First-principles data

Pca2₁ Hf0.5Zr0.5O2 with In on 6.25% and Ta on 6.25% of the cation sites, stress-free, one SQS (Hf14Zr14In2Ta2O64), homogeneous switching, polar layers become spacers and spacers become polar | HSE06 on r2SCAN+rVV10 geometries (remark: another path to the same state is lower) | computed band gap Eg (at the transition state) 5.77 eV
Sr-substituted Pbca ZrO2 (antipolar orthorhombic), Sr/(all cations) = 3.12%, compensating O vacancy site fraction = 1.56%, Zr31SrO63 SQS supercell, one configuration, matched to the polar phase's (111) plane at -3% biaxial strain, own lowest-energy orientation | r2SCAN+rVV10 (remark: not checked against measurements) | computed band gap Eg (counting any defect levels) 4.33 eV
wurtzite GaN with Er on 8.33% of the cation sites, stress-free, one quasi-random Ga44Er4N48 cell, uniform polarization reversal through the layered hexagonal structure | HSE06 on r2SCAN+rVV10 geometries (remark: 4f levels left out) | computed band gap Eg (at the transition state) 2.57 eV
Y-doped wurtzite AlN with Y on 8.33% of cation sites, film orientation (0001), +1% biaxial strain, Al44Y4N48 simulation cell, one quasi-random structure | HSE06 on r2SCAN+rVV10 geometries (remark: this method missed its lab check) | computed band gap Eg (counting any defect levels) 4.88 eV
single NbOBr2 sheet adopting the NbOI2 crystal structure, +2% equibiaxial strain, relaxation seeded with a polar structure | HSE06 on r2SCAN+rVV10 geometries (remark: not checked against measurements) | computed band gap Eg 1.93 eV
perovskite-type SrTiO3 in which calcium replaces 4 of the strontium atoms in 8 formula units, single quasi-random structure, (110) layer under +2% equibiaxial strain, sp. gr. P1 | DD-PBE0 on r2SCAN+rVV10 geometries (remark: not checked against measurements; for one orientation of the dopants) | computed band gap Eg 3.78 eV
o-Hf0.5Zr0.5O2 (Pbcn), Hf16Zr16O64 SQS supercell, one configuration, matched to the polar phase's (111) plane at +3% biaxial strain, own lowest-energy orientation | HSE06 on r2SCAN+rVV10 geometries (remark: not checked against measurements) | computed band gap Eg 6.09 eV
monoclinic P21/c ZrO2 with 6.25% cation-site Er doping and 1.56% of O sites vacant for charge compensation, Zr30Er2O63 SQS supercell, one configuration, matched to the polar phase's (001) plane at 0% biaxial strain, own lowest-energy orientation | HSE06 on r2SCAN+rVV10 geometries (remark: not checked against measurements; 4f levels left out) | computed band gap Eg (counting any defect levels) 5.15 eV
tetragonal (P42/nmc) ZrO2 doped with 6.25 at.% Ge (cation basis), Zr30Ge2O64 SQS supercell, one configuration, matched to the polar phase's (111) plane at +2% biaxial strain, own lowest-energy orientation | HSE06 on r2SCAN+rVV10 geometries (remark: not checked against measurements; the tetragonal cell is distorted, and is tetragonal only on average) | computed band gap Eg (counting any defect levels) 5.79 eV
180° wall with an (110) wall plane in the polar o-phase (Pca2_1) of ZrO2, with the tetragonal pattern reversed and the polar layers in register | HSE06 on r2SCAN+rVV10 geometries (remark: not checked against measurements) | computed band gap Eg (of a single domain, on the supercell's k-mesh) 5.57 eV | computed band gap Eg (with the walls, on the supercell's k-mesh) 5.55 eV | VBM shift relative to a single domain -0.03 eV | change in conduction band minimum from the single-domain value -0.04 eV
rutile TiO2 with 2 Al for Ti and 1 O vacancy in 8 formula units, lowest arrangement found, (101) film at +2% biaxial strain, space group P1 | r2SCAN+rVV10 (remark: not checked against measurements) | computed band gap Eg 2.54 eV
P21/c ZrO2 with 12.5% of the cations replaced by Lu and 12.5% by Ta, σ = 0, single SQS configuration, Zr24Lu4Ta4O64 | HSE06 (remark: not checked against measurements) | computed band gap Eg (counting any defect levels) 4.98 eV
Al-doped polar orthorhombic ZrO2 (Pca2₁) with Al on 6.25% of cation sites and charge-compensating vacancies on 1.56% of O sites, Zr30Al2O63 SQS supercell, one configuration, matched to the polar phase's (001) plane at +3% biaxial strain, own lowest-energy orientation | r2SCAN (remark: not checked against measurements) | computed band gap Eg (counting any defect levels) 4.00 eV
non-polar orthorhombic (Pbcn) HfO2 with Ce on 12.5% of the cation sites, with the dopants filling adjacent cation planes in turn, normal to the polar phase's c axis, σ = 0, Hf28Ce4O64 supercell | HSE06 on r2SCAN+rVV10 geometries (remark: not checked against measurements) | computed band gap Eg (counting any defect levels) 4.08 eV
P42/nmc tetragonal Hf0.5Zr0.5O2, Ca on 3.12% of cation sites, compensating O vacancies on 1.56% of O sites, Zr16Hf15CaO63 SQS supercell, one configuration, matched to the polar phase's (001) plane at 0% biaxial strain, own lowest-energy orientation | LDA (remark: not checked against measurements) | computed band gap Eg (counting any defect levels) 3.97 eV
Ca-Si co-doped h-BN-like AlN (8.33% Ca, 8.33% Si of cation sites), constrained to be planar, lattice-matched in plane to wurtzite (0001), biaxially strained by 0%, one SQS supercell (Al40Ca4Si4N48) | r2SCAN (remark: the same calculation in HSE06 missed its lab check) | computed band gap Eg (counting any defect levels) 3.55 eV
polar orthorhombic (Pca21) ZrO2 with Sc on 12.5% of the cation sites and F on 6.25% of the anion sites, stress-free, one quasi-random Zr28Sc4O60F4 cell, lowest unconstrained path found for polarization reversal in 32 formula units | HSE06 on r2SCAN+rVV10 geometries | computed band gap Eg (at the transition state) 5.50 eV
Mg-doped polar orthorhombic HfO2 (Pca2₁) with Mg on 3.12% of cation sites and charge-compensating vacancies on 1.56% of O sites, cell relaxed to zero stress, single Hf31MgO63 SQS, all units switched together via the tetragonal structure | HSE06 on r2SCAN+rVV10 geometries | computed band gap Eg (at the transition state) 5.88 eV
orthorhombic antipolar Hf0.5Zr0.5O2 (space group No. 61, Pbca) containing silicon on 6.25% of its cation sites, Hf15Zr15Si2O64 SQS supercell, one configuration, matched to the polar phase's (111) plane at -1% biaxial strain, own lowest-energy orientation | r2SCAN (remark: not checked against measurements) | computed band gap Eg (counting any defect levels) 4.16 eV
tetragonal KNbO3 with a 180° domain wall parallel to (100), -1% in-plane biaxial strain, polar axis out of plane | r2SCAN+rVV10 (remark: not checked against measurements) | computed band gap Eg (of a single domain, on the supercell's k-mesh) 2.08 eV | computed band gap Eg (with the walls, on the supercell's k-mesh) 2.08 eV | VBM shift relative to a single domain 0.00 eV | change in conduction band minimum from the single-domain value -0.01 eV
Y-doped polar orthorhombic Hf0.5Zr0.5O2 (Pca2₁) with Y on 6.25% of cation sites and charge-compensating vacancies on 1.56% of O sites, film orientation (001), -3% biaxial strain, Hf15Zr15Y2O63 simulation cell, one quasi-random structure | HSE06 on r2SCAN+rVV10 geometries (remark: not checked against measurements) | computed band gap Eg (counting any defect levels) 4.90 eV
layered hexagonal (held flat) GaN with Be on 8.33% of the cation sites and O on 8.33% of the anion sites, stress-free, one quasi-random Ga44Be4N44O4 cell | PBEsol (remark: the same calculation in HSE06 missed its lab check) | computed band gap Eg (counting any defect levels) 1.54 eV
planar-constrained hexagonal h-GaN with 16.7% of the cations replaced by Gd, lattice-matched in plane to wurtzite (0001), biaxially strained by +2%, one SQS supercell (Ga40Gd8N48) | HSE06 on r2SCAN+rVV10 geometries (remark: this method missed its lab check; 4f levels left out) | computed band gap Eg (counting any defect levels) 2.50 eV
Sr-doped polar orthorhombic HfO2 (Pca2₁) with Sr on 3.12% of cation sites and charge-compensating vacancies on 1.56% of O sites, Hf31SrO63 SQS supercell, one configuration, matched to the polar phase's (111) plane at 0% biaxial strain, own lowest-energy orientation | PBEsol (remark: not checked against measurements) | computed band gap Eg (counting any defect levels) 3.68 eV